| formula | symmetry | case | method | remark | result |
|---|---|---|---|---|---|
| Pt2SSe2Te | Cm, #8 | - | PET-MAD-S 1.6 (machine-learned potential) | - | polycrystalline shear modulus in the Voigt-Reuss-Hill approximation 23.13 GPa; VRH-averaged elastic modulus E 57.92 GPa; ν_VRH 0.252; polycrystalline longitudinal sound velocity 2.840 km/s; polycrystalline shear wave velocity 1.635 km/s; Debye temperature derived from elastic moduli 191.1 K |
| Pt3SeS5 | - | sheet | PET-MAD-S 1.6 (machine-learned potential) | doubtful: the cell and its end members may not have kept one structure | alloy formation energy referenced to the corresponding PtSe2 and PtS2 sheets 5.474 meV/atom |
| HfSn2S6 | C2/m | sheet, 1 layer | PBE+D3(BJ) | - | calculated direct band gap 1.550 eV |
| CuInO2 | P6_3/mmc, #194 | nitrogen at the oxygen position, 25% N doping | r²SCAN | doubtful | net spin magnetisation per cell 1 μ_B |
| omega-phase Ti | - | neutral hydrogen interstitial defect, 36 atoms per supercell, pure elements as reference | PET-OMat-S (machine-learned potential) | - | formation energy E_f -0.5 eV |
| Al3GaSb4 | P-43m, #215 | - | PBE | - | ρ 4.384 g/cm3; average nearest-neighbour interatomic distance 2.697 angstrom; unit cell dimension a 6.228 angstrom; average bond length from Ga to its 4 closest atoms 2.697 angstrom; average bond length from Al to its 4 closest atoms 2.697 angstrom |
| KRbSr2Cl6 | Cmmm, #65 | - | HSE06@PBE | - | calculated energy band gap 6.1 eV |
| GeSn2S3Se3 | Cm, #8 | sheet, 2L | r²SCAN | - | calculated direct band gap 0.688 eV |
| Nowotny–Juza LiZnAs | - | - | BLYP | - | polycrystalline longitudinal sound velocity 4.623 km/s; polycrystalline shear wave velocity 2.833 km/s; Debye temperature derived from elastic moduli 350.2 K |
| LaRhSb | P-62m, #189 | - | r²SCAN | doubtful: it includes the strain energy of another functional's geometry | E_f -1.1 eV per atom |
| Hf2SnS6 | - | neutral tin-on-sulfur antisite (next to 2 Hf and 1 Sn) in a sheet, supercell of 27 atoms | PBEsol | doubtful: the k-points may have missed a band edge, or a crossing of bands | IP 5.5 eV |
| alpha-TiNI | - | - | LDA | - | E_f -1.6 eV per atom |
| Ti2CoCu | P21/m | - | LDA | without LO-TO splitting | top zone-centre optical mode 319 cm^-1 |
| InGaAl2O6 | Cm | neutral O vacancy (next to 1 Al and 2 Ga), 30-atom cell, from the pure elements | LDA | doubtful: it includes the strain energy of another functional's geometry | formation energy E_f 4.4 eV |
| GaAl4As5(010) | Imm2, #44 | 10.1 Å slab | rSCAN | - | IP 5.5 eV |
| Nb2MoN3(100) | Cmcm, #63 | 8.8 Å slab | LDA | - | average nearest-neighbour interatomic distance 2.099 angstrom; slab thickness d between the centres of the outermost atoms 7.141 angstrom; minimum interatomic distance 2.029 angstrom |
| Pt2Mo-type VNi2 | Immm | (001) surface, 15.0 Å film | r²SCAN | - | E_vac − E_F 4.9 eV |
| Hf2O2STe | P2_1, #4 | - | MACE-MPA-0 (machine-learned potential) | - | volume 17 Å3/atom |
| MoRu7 | Cmm2, #35 | lead at the molybdenum position, sublattice concentration 1/4 | PBEsol | - | unit cell dimension a 5.444 angstrom; b-axis lattice constant 8.608 angstrom; lattice constant c 4.694 angstrom; mean distance between the dopant and its 12 nearest neighbours 2.771 angstrom; lattice volume change on a per-atom basis 1.456 % |
| TaWSe4 | C2/m | sheet, 1 layer | PBE+D3(BJ) | - | E_f -0.6 eV per atom |
| SnSiGe2 | Pm, #6 | aluminum at the silicon position (site 1 of 3), sublattice concentration 1/6 | r2SCAN+rVV10 | doubtful: it includes the strain energy of another functional's geometry | energy of substitution 0.0 eV |
| BaZrAl4Ge4 | P2/m | - | r²SCAN | doubtful: it includes the strain energy of another functional's geometry | E_f -0.3 eV per atom |
| SnCuO2 | P4mm | sheet, 1 layer | PBE+D3(BJ) | doubtful | mean density of states in a window of roughly ±0.2 eV centred on E_F 0.259 states/eV per atom |
| PtAgCuIn | Pmmm, #47 | - | r²SCAN | - | unit cell dimension a 3.923 angstrom; b-axis lattice constant 3.950 angstrom; lattice constant c 4.162 angstrom |